1. WRuIr2O8 (tungsten ruthenium iridium oxide) (space group Cmmm), ε_biax = -3% in the (100) plane: DFT (PBE) longest distance from Ir to its first shell of neighbours 2.023 Å, strain normal to the (100) plane 1.717 %